We ran r²SCAN on C$_{53}$O [F-43m] and found that its r2SCAN electronic dielectric constant is 8.03.
When CuLuBaSe$_{3}$ [Cmcm] is calculated with r²SCAN, the r2SCAN electronic dielectric constant is 6.76.
We ran r²SCAN on Be$_{7}$O$_{6}$S [R3] and found that its r2SCAN electronic dielectric constant is 3.40.
When Ag$_{2}$IF [Cmce] is calculated with r²SCAN, the r2SCAN electronic dielectric constant is 5.92.
We ran r²SCAN on CaGeN$_{2}$ [I-42d] and found that its r2SCAN electronic dielectric constant is 5.19.
When MgLi$_{2}$Br$_{4}$ [Fmmm] is calculated with r²SCAN, the r2SCAN electronic dielectric constant is 3.25.
We ran r²SCAN on Be$_{4}$CdTe$_{5}$ [P-4m2] and found that its r2SCAN electronic dielectric constant is 7.13.
We ran r²SCAN on Al$_{2}$InP$_{3}$ [Cc] and found that its r2SCAN electronic dielectric constant is 8.01.